First-principles data

RPBE run on undercoordinated C atom with three Si neighbours near the interface of 4H-SiC/SiO2 on the polar faces of the 4H-SiC, 0.8 Å into the 4H-SiC from interface 2, the C face, (000-1), of 4H-SiC against SiO2, total charge 0, reaction: C• + H2O → C-OH + H (remark: one path at one site in one model; the released atom ends up bonded, not free; an end point may not be fully relaxed; the path dips below its start; not checked against measurements) finished: forward reaction barrier = 3.01 eV, ΔE_rxn = 2.19 eV